Computed values

1. hexagonal Mg6AlSn in P-6m2: r2SCAN N(E) within ~0.4 eV of E_F 0.387 states/eV per atom
2. monoclinic SiGe5C4 in Cm: r2SCAN N(E) within ~0.4 eV of E_F 0.186 states/eV per atom
3. orthorhombic TiTaAl6 in Cmmm, neutral Ti-on-Ta antisite, cell size N_atoms = 32: PBEsol N(E) within ~0.4 eV of E_F 0.351 states/eV per atom
4. rutile iridium dioxide: r2SCAN N(E) within ~0.4 eV of E_F 0.465 states/eV per atom